Computed values

Formula  Space group  System  Theory  Remark  Result
O-site Cl dopant in a-InGaZnO<sub>4</sub> (270 K/ps quench)  -  at an O site originally bonded to Zn at 1.87 Å, Zn at 1.98 Å, In at 2.08 Å, In at 2.22 Å  HSE06 (relaxed in HSE06)  a learned potential made the glass; not checked against measurements; one site in one model; includes a lasting rearrangement of the glass  trap depth E<sub>c</sub> − E<sub>t</sub> (+1/-1) -0.24 eV
antipolar orthorhombic (Pbca) HfO<sub>2</sub> doped with 3.12 cat.% Ba, charge-compensated by oxygen vacancies on 1.56% of the O sites  -  clamped to the polar phase's (111) plane at +2% biaxial strain, in its own lowest orientation, one quasi-random Hf31BaO63 cell  LDA  not checked against measurements  pseudocubic lattice parameter, shortest axis 5.016 Å; intermediate edge length of the pseudocubic cell 5.068 Å; longest pseudocubic lattice parameter 5.243 Å
elementary step SiH<sub>3</sub>Cl* → SiH<sub>2</sub>Cl* + H* at the Co/Si-terminated (100) surface of CoSi  -  -  r2SCAN+rVV10//rev-vdW-DF2  not checked against measurements; the slab's lower magnetic state isn't used  Δ<sub>r</sub>E for separately adsorbed species -0.25 eV
t-HfO<sub>2</sub>:Nd (P42/nmc) with 6.25% Nd on the cation sublattice and 1.56% charge-compensating V_O on the O sublattice  -  stress-free, one quasi-random Hf30Nd2O63 cell  LDA  the same calculation in r2SCAN+rVV10 missed its lab check; the tetragonal cell is distorted, and is tetragonal only on average  energy relative to the polar orthorhombic Pca2_1 phase 20.4 meV per formula unit
one Mo atom on free-standing monolayer 1H-MoS2 with a vacancy of one Mo and three of its S neighbours (cut from the upper face)  -  where it lands from above, in a periodic sheet of 77 atoms  r2SCAN+rVV10  -  HOMO energy relative to the vacuum level on the atom's side -5.79 eV; lowest unoccupied eigenvalue aligned to the electrostatic vacuum potential on the atom's side -5.16 eV
an isolated pair of neutral Fe and Ir atoms  -  lowest electronic state found, relative to the separate atoms  scalar-relativistic LDA  not checked against measurements; lacks spin-orbit coupling, which matters here  E<sub>int</sub> at R = 1 Å 133.4 eV; E<sub>int</sub> at R = 1.1 Å 76.91 eV; E<sub>int</sub> at R = 1.2 Å 43.06 eV; E<sub>int</sub> at R = 1.3 Å 22.93 eV; E<sub>int</sub> at R = 1.4 Å 11.09 eV; E<sub>int</sub> at R = 1.5 Å 4.213 eV
gas-phase dissociation CH2C≡CH⁺ → C2H + CH2⁺  -  parent molecule: propargyl radical  ωB97M-V//ωB97X-D3(BJ)  not checked against measurements  dissociation energy at 0 K 8.11 eV
perovskite SrTiO<sub>3</sub> with 1 Ti replaced by Hf in a supercell of 4 formula units  -  stress-free, space group P1, pseudocubic axes a ≤ b ≤ c  LDA  not checked against measurements; its symmetry isn't settled  unit-cell dimension a 3.878 Å; lattice parameter b 3.881 Å; c 3.950 Å; formula-unit volume 59.45 Å³; average bond angle at the anions bridging octahedra 167.2 degrees; largest deviation of α, β or γ from 90° 0.1 degrees
otherwise clean Si(001)-2×1 with one Ge atom substituted at the nearest equivalent top-layer site that is not bonded to the site  -  reaction SiH2Cl* → SiH2* + Cl* (decomposition of an adsorbed fragment; the group's Cl moves to a surface Si atom that is three or more bonds from its site, and its Si atom bonds to a surface Si atom that is two bonds from its site) at the two atoms of one dimer (Si-SiH2Cl and Si-Cl), 2.36 nm² cell  HSE06-D3(BJ)//r2SCAN+rVV10  not checked against measurements  energy of reaction to the product, lowest-energy site found -0.88 eV
germanium (Ge)  Fd-3m  under a constant hydrostatic pressure of 4 GPa, in shear on (111) along [11-2], other stresses relaxed, stress and strain counted from the hydrostatic state  r2SCAN  -  separation of the neighboring germanium atoms pulled apart most when sheared to 0% strain 2.419 Å; separation of the neighboring germanium atoms pulled apart most when sheared to 1.4% strain 2.422 Å; separation of the neighboring germanium atoms pulled apart most when sheared to 3.5% strain 2.427 Å; separation of the neighboring germanium atoms pulled apart most when sheared to 7% strain 2.435 Å; separation of the neighboring germanium atoms pulled apart most when sheared to 10.5% strain 2.442 Å; separation of the neighboring germanium atoms pulled apart most when sheared to 14% strain 2.448 Å
interstitial H in amorphous In-Zn oxide (In:Zn = 1:5)  -  150-atom sample no. 4  r2SCAN  a learned potential made the glass; not checked against measurements  average energy across every O site relative to the most stable form found, +1 charge state 0.67 eV; energy scatter (1σ) over all O sites, charge +1 0.37 eV
diamond cubic silicon  -  Zn at a substitutional site (Zn<sub>Si</sub>), charge -1, spin 1/2, about Cs symmetry, nucleus: Si with 4 Si at 2.35 to 2.36 Å, 5.98 Å from the atom with the most spin  PBEsol on HSE06 geometries  the isotropic part lacks core polarization  ²⁹Si isotropic hyperfine coupling constant -7.34 MHz; anisotropic part b of the silicon-29 hyperfine interaction (where A∥ = a + 2b) -3.24 MHz
wurtzite zinc oxide  -  C replacing O (C<sub>O</sub>), neutral, 2 unpaired electrons  r2SCAN  -  d_C–Zn (2 nearest Zn) 1.99 Å; radial force constant k<sub>r</sub> between C and each of its 2 nearest Zn neighbours 5.7 eV/Å²; carbon–zinc separation for the 3rd to 4th closest neighbouring zinc atoms 2.01 Å; k<sub>stretch</sub>(C–Zn) for the 3rd–4th nearest Zn 4.9 eV/Å²
aqueous-phase reaction of H2O with SiF<sub>3</sub>-SiH<sub>3</sub> (Si cluster model) that breaks the Si-Si bond  -  3 further explicit waters, in pure water, associative path  LC-ωPBE-D3(BJ)/SMD//B3LYP-D4  this method missed its lab check  Gibbs free energy of the reactant complex relative to the separated reactants at 25 °C 23.4 kJ mol⁻¹; Gibbs free energy of the first transition state (Si-O bond formation and H transfer) relative to the separated reactants at 25 °C 51.4 kJ mol⁻¹; Gibbs energy of the addition intermediate at 25 °C measured from the isolated reactants 18.6 kJ mol⁻¹; second transition-state free energy at 25 °C for silicon–silicon bond cleavage with 3 hydrogen transfers, referenced to infinitely separated reactants 112.7 kJ mol⁻¹; Gibbs energy ΔG of the post-reactive complex relative to the reactants at infinite separation (25 °C) -84.2 kJ mol⁻¹
atomic Cl adsorbed on Cu(111)  -  -  optB88-vdW//rev-vdW-DF2  the same calculation in rev-vdW-DF2 missed its lab check  adsorption energy, with more negative values meaning stronger binding -3.34 eV; formation energy referenced to gas-phase HCl and H<sub>2</sub> -1.14 eV
CH<sub>3</sub>C(CH<sub>2</sub>)(CH<sub>3</sub>)N adsorbed on (112)-oriented, Si-terminated tetragonal MoSi<sub>2</sub> after prior adsorption of 7.3 N atoms/nm²  -  1.24 nm² cell  optB88-vdW//rev-vdW-DF2  the same calculation in rev-vdW-DF2 missed its lab check on clean surfaces; the surface itself rearranges; the layer rearranges into a higher form than its reference, and a lower one may exist; the layer has a lower arrangement that the search missed; may include a further rebuilding of the surface  ΔE<sub>f</sub> (vs. CH<sub>4</sub>(g), NH<sub>3</sub>(g), H<sub>2</sub>(g)) 1.51 eV; E<sub>ads</sub> − E<sub>ads</sub>(clean surface), positive if weaker -0.20 eV
the aqueous reaction HF + Sb(OH)2(OSb(OH)2) → SbF(OH)2 + Sb(OH)3  -  undissociated molecules at 1 mol/L in pure water, no explicit solvent  ωB97M-V/C-PCM//B3LYP-D4  checked against only a few measurements  ΔG at 25 °C -29.0 kJ mol⁻¹
interstitial H near the interface of amorphous HfO2 on amorphous In3GaZn2O8  -  6.2 Å into the amorphous HfO2 from interface 2, bonded to 1 O at charge +1, bonded to 3 Hf at charge -1, Fermi level at the VBM of amorphous In3GaZn2O8, against H2 molecules  r2SCAN  one site in one model; the H stays a proton, with its electrons on the stack's own atoms; a charge may be bound only by the small cell; not checked against measurements  ΔE<sub>f</sub>, charge state 0 2.62 eV
wz-AlN with a cation-site In concentration of 33.3%  -  (0001) film at -1% biaxial strain, one quasi-random Al32In16N48 cell  LDA  not checked against measurements  κ<sub>⊥</sub> (static, perpendicular to c, fixed strain) 9.22; static dielectric constant parallel to c at constant strain, ε<sub>∥</sub>^S 10.54
Ga<sub>2</sub>O<sub>3</sub> in the amorphous phase  -  O atom (neighbours Ga at 1.83 Å (which has 3 O), Ga at 1.88 Å (5 O), Ga at 1.98 Å (5 O); 2.91 Å from the defect) at an O vacancy (charge +1; the missing O was bonded to 3 Ga; nearest metals Ga at 1.9 Å, Ga at 2.2 Å, Ga at 2.6 Å, Ga at 2.7 Å and Ga at 2.9 Å)  HSE06 on r2SCAN geometries  not checked against measurements; a learned potential made the glass; this form is never the stable one in HSE06  Fermi contact coupling A<sub>iso</sub> of ¹⁷O -38.9 MHz; ¹⁷O hyperfine principal value (smallest in magnitude) -25.9 MHz; intermediate-magnitude principal component of the oxygen-17 hyperfine interaction -26.2 MHz; principal value of A(¹⁷O) with the largest magnitude -64.5 MHz
Al on the Ti site at the (113) twin boundary in C54 TiSi<sub>2</sub>  -  one solute atom per 0.72 nm², with a the shortest axis and c the longest  r2SCAN  not checked against measurements  minimum segregation energy over all sites, relative to a substitutional site in bulk TiSi<sub>2</sub> (negative if bound) -1.39 eV
wz-GaN with a cation-site Sc concentration of 25%  -  (0001) film at -3% biaxial strain, one quasi-random Ga36Sc12N48 cell, single domain  r2SCAN+rVV10  not checked against measurements  piezoelectric modulus e<sub>33</sub> 0.72 C/m2; piezoelectric modulus e<sub>31</sub> -0.68 C/m2; piezoelectric modulus e<sub>15</sub> -0.47 C/m2; e<sub>31</sub>,f -0.96 C/m2
gaseous BiH2  -  name: bismuth dihydride  binary-encounter-Bethe (BEB) theory on Hartree-Fock orbitals with an ωB97M-V threshold  not checked against measurements  total electron impact ionisation cross-section at 10 eV 0.373 Å²; total electron impact ionisation cross-section at 12 eV 1.07 Å²; total electron impact ionisation cross-section at 15 eV 2.41 Å²; total electron impact ionisation cross-section at 20 eV 3.95 Å²; total electron impact ionisation cross-section at 30 eV 5.60 Å²; total electron impact ionisation cross-section at 50 eV 6.25 Å²
a shorted capacitor of wurtzite GaN (0001) between Mo-ended MoN(0001) electrodes  -  8 cation planes thick, NiAs-type MoN strained to fit the film, single domain, planes counted from the interface that the polarization points away from  r2SCAN+rVV10  not checked against measurements; an interface reacted  out-of-plane polar cation–anion displacement δ<sub>z</sub> in cation plane 1 0.69 Å; out-of-plane polar cation–anion displacement δ<sub>z</sub> in cation plane 2 0.64 Å; out-of-plane polar cation–anion displacement δ<sub>z</sub> in cation plane 3 0.65 Å; out-of-plane polar cation–anion displacement δ<sub>z</sub> in cation plane 4 0.65 Å; out-of-plane polar cation–anion displacement δ<sub>z</sub> in cation plane 5 0.65 Å; out-of-plane polar cation–anion displacement δ<sub>z</sub> in cation plane 6 0.65 Å
gaseous ZnMe2(PMe3)  -  name: dimethyl(trimethylphosphine)zinc  ωB97M-V without VV10//ωB97X-D3(BJ)  -  permanent electric dipole moment 4.50 D
t-Hf<sub>0.5</sub>Zr<sub>0.5</sub>O<sub>2</sub>:Sc (P42/nmc) with 12.5% Sc on the cation sublattice and 3.12% charge-compensating V_O on the O sublattice  -  clamped to the polar phase's (111) plane at -2% biaxial strain, in its own lowest orientation, one quasi-random Hf14Zr14Sc4O62 cell  r2SCAN+rVV10  -  ECN(Sc) 6.1; average bond length l<sub>av</sub> of Sc 2.121 Å; ECN(Hf) 6.9; average bond length l<sub>av</sub> of Hf 2.140 Å; ECN(Zr) 6.9; average bond length l<sub>av</sub> of Zr 2.156 Å
gas-phase oxidative addition CoCp(CO) + HCl → CoHCpCl(CO)  -  -  collision-limit rate theory on PW6B95-D3(BJ)//ωB97X-D3(BJ)  the same calculation in ωB97M-V missed its lab check on rates; no saddle was found, and the real rate may be far lower; a species has a lower, rearranged form; one step's saddle wasn't found in DFT; needs a change of spin, so may be far slower; may be far slower at low pressure  log10 of the upper-bound rate coefficient in cm³/(molecule·s) at the high-pressure limit (HPL) for the singlet route at 100 °C -9.6; log10 of the upper-bound rate coefficient in cm³/(molecule·s) at the high-pressure limit (HPL) for the singlet route at 200 °C -10.1; log10 of the upper-bound rate coefficient in cm³/(molecule·s) at the high-pressure limit (HPL) for the singlet route at 300 °C -10.7; log10 of the upper-bound rate coefficient in cm³/(molecule·s) at the high-pressure limit (HPL) for the singlet route at 400 °C -11.1
wurtzite cadmium sulfide  -  P replacing S (P<sub>S</sub>)  DD-RSH-CAM  -  P–S nearest-neighbour bond length for charge +4 2.07 Å; off-centre displacement of the P atom at charge +4 2.30 Å; P–S nearest-neighbour bond length for charge +3 2.16 Å; off-centre displacement of the P atom at charge +3 2.23 Å; P–S nearest-neighbour bond length for charge +1 2.19 Å; off-centre displacement of the P atom at charge +1 0.92 Å
tungsten (W)  Im-3m  Mn solute–vacancy exchange jump into a neighboring W site, 2.74 Å jump with fractional vector 0.5, 0.5, 0.5  r2SCAN  not checked against measurements  activation barrier for the jump 1.09 eV
amorphous Al<sub>2</sub>O<sub>3</sub> with 7.2 OH per 100 Å² of surface  -  MoCl5 adsorbed on a full inhibitor layer of pivalic acid (bound by tBuCOOH + OH* → C5H9O2* + H2O; 3.6 per nm²), less one molecule per cell,, 1.11 nm² cell  transition-state theory on rev-vdW-DF2//r2SCAN+rVV10  not checked against measurements; one patch of a glass that a learned potential made; the slab has a lower form; with estimated vibrations  Arrhenius activation energy of molecular desorption at 400 °C 0.56 eV; log10 k<sub>des</sub> (k<sub>des</sub> in s⁻¹) for desorption of the intact molecule at 250 °C 11.1; log10 k<sub>des</sub> (k<sub>des</sub> in s⁻¹) for desorption of the intact molecule at 400 °C 12.3; log10 k<sub>des</sub> (k<sub>des</sub> in s⁻¹) for desorption of the intact molecule at 550 °C 13.1
gas-phase reaction ScCl3(C2H4) → ScCl3 + C2H4  -  -  a collision-limit estimate on ωB97M-V//PBE0-D3(BJ)  not checked against measurements  log10 of the upper-bound first-order rate constant (s⁻¹) in the high-pressure limit at 200 °C 8.1; log10 of the upper-bound first-order rate constant (s⁻¹) in the high-pressure limit at 300 °C 9.6; log10 of the upper-bound first-order rate constant (s⁻¹) in the high-pressure limit at 400 °C 10.6
amorphous SiO<sub>2</sub> with 4.1 OH per 100 Å² of surface  -  reaction [CH3O3S]* + HfCp(NMe2)3 → NMe2* + [CH3O3S]Hf(C5H5)(NMe2)2 (HfCp(NMe2)3 = (cyclopentadienyl)tris(dimethylamido)hafnium) at a full inhibitor layer of methanesulfonic acid (bound by MeSO3H + OH* → CH3SO3* + H2O; 3.4 per nm²), 1.45 nm² cell  optB88-vdW//r2SCAN+rVV10  not checked against measurements; an unconfirmed saddle; one patch of a glass that a learned potential made; the slab has a lower form  E<sub>TS</sub> − E(separated reactants) 0.30 eV; transition-state energy relative to the adsorbed state 1.29 eV